| formula | symmetry | system | theory | remark | result |
|---|---|---|---|---|---|
| monoclinic Cs$_{3}$PSeS$_{2}$ | Cc, monoclinic | - | DFT (PBEsol) | - | average volume per atom 34.1 Å^3/atom |
| monoclinic TiNa$_{2}$In$_{3}$O$_{6}$ | C2/m, monoclinic | - | DFT (PBEsol) | - | DOS within ~0.4 eV of E$_{F}$ 0.164 states/eV per atom |
| tetragonal NiY$_{5}$S$_{4}$ | I4/m, tetragonal | - | r2SCAN meta-GGA | without LO-TO splitting | highest optical phonon frequency at Γ 280 cm^-1 |
| triclinic InPbCsBr$_{5}$Cl | P1, triclinic | under 3 GPa pressure | r2SCAN meta-GGA | - | hole effective mass (harmonic mean over directions) 1.436 m0 |
| triclinic Al$_{5}$Ir$_{2}$NiCo$_{2}$ | P1, triclinic | P1 atomic arrangement | PBEsol+DMFT | - | calculated E$_{gap}$ 0.00 eV |
| tetragonal CdBeSi$_{2}$As$_{4}$ | I$\bar{4}$, tetragonal | - | MACE-MPA-0 (machine-learned potential) | - | bulk modulus K 70 GPa |
| Mn2Ta2CSi2 | I4/mmm | - | HSEsol | doubtful | bulk modulus K 228 GPa |
| Si5Ge4Sn | Imm2 | - | DFT (PBEsol) | - | average volume per atom 22.3 Å^3/atom |
| orthorhombic Pd$_{2}$V | Immm, orthorhombic | -1% isotropic strain within the (010) plane | DFT (PBEsol) | - | calculated E$_{gap}$ 0.00 eV |
| monoclinic HgZnCd$_{4}$Se$_{5}$Te | Cm, monoclinic | ε_[001] = -3%, uniaxial | HSE06 hybrid DFT | - | calculated E$_{gap}$ 1.07 eV |
| Co3GaAl2 | P4/mmm | - | DFT (PBEsol) | - | DOS within ~0.4 eV of E$_{F}$ 0.549 states/eV per atom |
| RuNiF6 | R-3 | - | r2SCAN meta-GGA | - | density 4.735 g/cc; average nearest-neighbor distance ⟨d$_{NN}$⟩ 1.938 Å; lattice constant a 4.938 Å; lattice parameter c 13.64 Å; average distance from the Ru site to its 6 nearest neighbors 1.932 Å |
| C2Cl4N3P | Cmcm | -0.5% biaxial strain in the (001) plane | HSE06+D3 | - | average volume per atom 20.4 Å^3/atom |
| Sc2IrAgAl4 | Amm2 | - | r2SCAN meta-GGA | - | formation energy -0.66 eV atom⁻¹ |
| orthorhombic GaAuSr | Pnma, orthorhombic | - | r2SCAN meta-GGA | - | average volume per atom 23.6 Å^3/atom |
| tetragonal Ni$_{2}$CoMg$_{5}$O$_{8}$ | P4/mmm, tetragonal | - | DFT (PBEsol) | not the ground state | net magnetic moment μ 0.33 μ_B/atom |